Simulation summary

compound  system  method  length of the newly formed Si-Ge bond in the product [Å]  length of the newly formed Cl-Sn bond in the product [Å]
H-terminated Ge(001)-(2×1) except at the reaction site  reaction SiCl4(g) → SiCl3* + Cl* (dissociative adsorption; SiCl3 goes to the Ge atom and Cl to the Sn atom) at neighbouring atoms of two dimers in one row (bare Ge and bare Sn), 2.56 nm² cell  r2SCAN+rVV10  2.38  2.37